First-principles data

neutral P atom interacting with a neutral Ir atom in vacuum, state: lowest found, energy reference: free atoms | scalar-relativistic PBE0 (remark: not checked against measurements) | interaction energy (0.25 Å apart): 10675.7 eV | interaction energy (0.3 Å apart): 6818.9 eV | interaction energy (0.35 Å apart): 4574.9 eV | interaction energy (0.4 Å apart): 3176.5 eV | interaction energy (0.45 Å apart): 2249.5 eV | interaction energy (0.5 Å apart): 1621.0 eV
neutral Al atom interacting with a neutral Se atom in vacuum, state: lowest found, energy reference: free atoms | scalar-relativistic CCSD(T) (remark: not checked against measurements; the basis may hold a barely bound electron too tightly) | interaction energy (0.6 Å apart): 521.1 eV
an isolated pair of neutral Cl and Ta atoms, lowest electronic state found, relative to the separate atoms | scalar-relativistic MP2 (remark: not checked against measurements; lacks spin-orbit coupling, which matters here; less sure, as one determinant describes the pair poorly) | interaction energy (1.8 Å apart): -1.268 eV | interaction energy (2 Å apart): -3.702 eV
an isolated pair of neutral Pd and Os atoms, lowest electronic state found, relative to the separate atoms | scalar-relativistic r2SCAN (remark: not checked against measurements) | interaction energy (0.4 Å apart): 7846.4 eV | interaction energy (0.45 Å apart): 5426.6 eV | interaction energy (0.5 Å apart): 3846.6 eV | interaction energy (0.6 Å apart): 2084.7 eV | interaction energy (0.7 Å apart): 1193.3 eV | interaction energy (0.8 Å apart): 693.3 eV
an isolated pair of neutral Cu and Bi atoms, lowest electronic state found, relative to the separate atoms | scalar-relativistic MP2 (remark: not checked against measurements; lacks spin-orbit coupling, which matters here) | interaction energy (1.1 Å apart): 126.0 eV | interaction energy (1.2 Å apart): 78.88 eV | interaction energy (1.3 Å apart): 49.83 eV | interaction energy (1.4 Å apart): 31.17 eV | interaction energy (1.5 Å apart): 19.17 eV | interaction energy (1.6 Å apart): 11.43 eV
an isolated pair of neutral Al and Xe atoms, lowest electronic state found, relative to the separate atoms | scalar-relativistic CCSD(T) (remark: not checked against measurements) | interaction energy (2 Å apart): 4.910 eV | interaction energy (2.2 Å apart): 2.604 eV | interaction energy (2.4 Å apart): 1.400 eV | interaction energy (2.6 Å apart): 0.751 eV | interaction energy (2.8 Å apart): 0.391 eV | interaction energy (3 Å apart): 0.188 eV
neutral Zn atom interacting with a neutral Se atom in vacuum, state: lowest found, energy reference: free atoms | scalar-relativistic PBE0 (remark: not checked against measurements) | interaction energy (2 Å apart): -0.951 eV | interaction energy (2.2 Å apart): -1.174 eV
neutral Sr atom interacting with a neutral Xe atom in vacuum, state: lowest found, energy reference: free atoms | scalar-relativistic PBE0 (remark: not checked against measurements) | interaction energy (1.4 Å apart): 70.83 eV | interaction energy (1.5 Å apart): 52.24 eV | interaction energy (1.6 Å apart): 38.17 eV | interaction energy (1.8 Å apart): 20.42 eV | interaction energy (2 Å apart): 11.04 eV | interaction energy (2.2 Å apart): 5.999 eV
neutral Zr atom interacting with a neutral Re atom in vacuum, state: lowest found, energy reference: free atoms | scalar-relativistic PBE0 (remark: not checked against measurements) | interaction energy (0.35 Å apart): 10086.0 eV | interaction energy (0.4 Å apart): 6925.4 eV | interaction energy (0.45 Å apart): 4859.2 eV | interaction energy (0.5 Å apart): 3428.3 eV | interaction energy (0.6 Å apart): 1810.1 eV | interaction energy (0.7 Å apart): 1033.7 eV
an isolated pair of neutral Al and Ru atoms, lowest electronic state found, relative to the separate atoms | scalar-relativistic CCSD(T) (remark: not checked against measurements) | interaction energy (0.5 Å apart): 1093.2 eV | interaction energy (0.6 Å apart): 618.4 eV | interaction energy (0.8 Å apart): 237.6 eV | interaction energy (0.9 Å apart): 151.2 eV | interaction energy (1 Å apart): 95.05 eV | interaction energy (1.1 Å apart): 59.37 eV
neutral Xe atom interacting with a neutral Os atom in vacuum, state: lowest found, energy reference: free atoms | scalar-relativistic PBE0 (remark: not checked against measurements) | interaction energy (0.4 Å apart): 8704.7 eV | interaction energy (0.45 Å apart): 6044.4 eV | interaction energy (0.5 Å apart): 4348.8 eV | interaction energy (0.6 Å apart): 2418.1 eV | interaction energy (0.7 Å apart): 1397.0 eV | interaction energy (0.8 Å apart): 831.1 eV
an isolated pair of neutral P and Ar atoms, lowest electronic state found, relative to the separate atoms | scalar-relativistic LDA (remark: not checked against measurements) | interaction energy (1 Å apart): 80.14 eV | interaction energy (1.1 Å apart): 51.79 eV | interaction energy (1.2 Å apart): 33.27 eV | interaction energy (1.3 Å apart): 21.42 eV | interaction energy (1.4 Å apart): 13.89 eV | interaction energy (1.5 Å apart): 9.119 eV
neutral Be atom interacting with a neutral Ge atom in vacuum, state: lowest found, energy reference: free atoms | scalar-relativistic LDA (remark: not checked against measurements) | interaction energy (1.4 Å apart): 4.564 eV | interaction energy (1.5 Å apart): 2.139 eV | interaction energy (1.6 Å apart): 0.466 eV | interaction energy (1.8 Å apart): -1.366 eV | interaction energy (2 Å apart): -2.008 eV
neutral Ni atom interacting with a neutral Pd atom in vacuum, state: lowest found, energy reference: free atoms | scalar-relativistic PBE0 (remark: not checked against measurements) | interaction energy (1.3 Å apart): 29.70 eV | interaction energy (1.4 Å apart): 17.97 eV | interaction energy (1.5 Å apart): 10.40 eV | interaction energy (1.6 Å apart): 5.534 eV | interaction energy (1.8 Å apart): 0.626 eV | interaction energy (2 Å apart): -1.139 eV
neutral Ni atom interacting with a neutral Rb atom in vacuum, state: lowest found, energy reference: free atoms | scalar-relativistic MP2 (remark: not checked against measurements) | interaction energy (0.8 Å apart): 300.0 eV | interaction energy (0.9 Å apart): 173.5 eV | interaction energy (1 Å apart): 103.8 eV | interaction energy (1.1 Å apart): 63.32 eV | interaction energy (1.2 Å apart): 38.58 eV | interaction energy (1.3 Å apart): 23.01 eV
an isolated pair of neutral F and Sn atoms, lowest electronic state found, relative to the separate atoms | scalar-relativistic CCSD(T) (remark: not checked against measurements) | interaction energy (0.2 Å apart): 8321.1 eV | interaction energy (0.25 Å apart): 5123.4 eV | interaction energy (0.3 Å apart): 3364.0 eV | interaction energy (0.35 Å apart): 2338.7 eV | interaction energy (0.4 Å apart): 1686.6 eV | interaction energy (0.45 Å apart): 1229.3 eV
neutral Al atom interacting with a neutral Hf atom in vacuum, state: lowest found, energy reference: free atoms | scalar-relativistic r2SCAN (remark: not checked against measurements; lacks spin-orbit coupling, which matters here) | interaction energy (1.5 Å apart): 13.76 eV | interaction energy (1.6 Å apart): 9.003 eV | interaction energy (1.8 Å apart): 3.474 eV | interaction energy (2 Å apart): 0.817 eV | interaction energy (2.2 Å apart): -0.766 eV | interaction energy (2.4 Å apart): -1.624 eV
an isolated pair of neutral As and Zr atoms, lowest electronic state found, relative to the separate atoms | scalar-relativistic CCSD(T) (remark: not checked against measurements) | interaction energy (1.5 Å apart): 18.74 eV | interaction energy (1.6 Å apart): 11.15 eV | interaction energy (1.8 Å apart): 2.195 eV | interaction energy (2 Å apart): -1.741 eV | interaction energy (2.2 Å apart): -3.018 eV
neutral Li atom interacting with a neutral K atom in vacuum, state: lowest found, energy reference: free atoms | scalar-relativistic MP2 (remark: not checked against measurements) | interaction energy (0.25 Å apart): 953.4 eV | interaction energy (0.3 Å apart): 657.3 eV | interaction energy (0.35 Å apart): 463.9 eV | interaction energy (0.4 Å apart): 335.1 eV | interaction energy (0.45 Å apart): 248.1 eV | interaction energy (0.5 Å apart): 188.6 eV
an isolated pair of neutral Nb atoms, lowest electronic state found, relative to the separate atoms | scalar-relativistic PBE0 (remark: not checked against measurements) | interaction energy (0.7 Å apart): 821.3 eV | interaction energy (0.8 Å apart): 502.2 eV | interaction energy (0.9 Å apart): 303.7 eV | interaction energy (1 Å apart): 182.0 eV | interaction energy (1.1 Å apart): 108.7 eV | interaction energy (1.2 Å apart): 64.14 eV
neutral Lu atom interacting with a neutral Os atom in vacuum, state: lowest found, energy reference: free atoms | scalar-relativistic Hartree-Fock (remark: not checked against measurements; lacks spin-orbit coupling, which matters here) | interaction energy (1.1 Å apart): 159.2 eV | interaction energy (1.2 Å apart): 97.29 eV | interaction energy (1.3 Å apart): 59.67 eV | interaction energy (1.4 Å apart): 36.53 eV | interaction energy (1.5 Å apart): 22.37 eV | interaction energy (1.6 Å apart): 13.87 eV
neutral Rh atom interacting with a neutral Xe atom in vacuum, state: lowest found, energy reference: free atoms | scalar-relativistic Hartree-Fock (remark: not checked against measurements) | interaction energy (2.4 Å apart): 1.646 eV | interaction energy (2.6 Å apart): 0.906 eV
an isolated pair of neutral Mn and As atoms, lowest electronic state found, relative to the separate atoms | scalar-relativistic PBE0 (remark: not checked against measurements) | interaction energy (1.2 Å apart): 41.77 eV | interaction energy (1.3 Å apart): 26.42 eV | interaction energy (1.4 Å apart): 16.39 eV | interaction energy (1.5 Å apart): 9.875 eV | interaction energy (1.6 Å apart): 5.716 eV | interaction energy (1.8 Å apart): 1.154 eV
neutral Y atom interacting with a neutral Tl atom in vacuum, state: lowest found, energy reference: free atoms | scalar-relativistic ωB97M-V (remark: not checked against measurements; lacks spin-orbit coupling, which matters here) | interaction energy (1.8 Å apart): 12.82 eV | interaction energy (2 Å apart): 5.883 eV | interaction energy (2.2 Å apart): 2.288 eV | interaction energy (2.4 Å apart): 0.410 eV | interaction energy (2.6 Å apart): -0.480 eV